Task: estimate the r2SCAN result for As1 O8 P1 Y2 (I4̄m2, No. 119).
Answer: bulk modulus 143 GPa

Q: What does r2SCAN give for Ni6 Pt1(3 1 1̄) (C2/m, No. 12)?
A: The adsorption energy of H by r2SCAN is -0.52 eV, the adsorption energy of O by r2SCAN is -0.01 eV and the adsorption energy of H less that of O by r2SCAN is -0.51 eV.

Task: estimate the r²SCAN+rVV10 result for Ag1 Cs1 Te1 (C2/m, No. 12).
Answer: bulk modulus 19 GPa

Task: estimate the PBE0 result for Al7 Ca1 Lu7 O24 Pb1 (P1, No. 1).
Answer: density 8.19 g/cm³ and energy above competing phases 57 meV/atom

Q: What does r²SCAN+rVV10 give for B18 Na3 Ti8 (R3̄m, No. 166)?
A: The energy of formation is -0.90 eV/atom.

Task: estimate the r2SCAN result for Al1 Cs3 O3 (C2/m, No. 12).
Answer: density 4.93 g/cm³, energy above competing phases 8 meV/atom and cohesive energy 4.11 eV/atom

Task: estimate the r2SCAN result for Gd2 Hf1 Mg1 O6 (P2₁/m, No. 11) (remark: without LO-TO splitting).
Answer: top optical phonon 733 cm-1

Q: What does r²SCAN+U give for Al7 Cr7 O48 Sb8 Sn1 Tl1 (P1, No. 1)?
A: The volume is 10.3 Å³/atom.